Computed values

Formula & Space group & System & Method & Density of states within about 0.2 eV of the Fermi level [states/eV per atom] & Spin polarisation near the Fermi level [%] & Largest spin moment on one atom [μB] \\
\hline
CoNi4Cu5 & C2/m & (110) surface, 10.1 Å film & HISS & 0.207 & 8.39 & 1.922 \\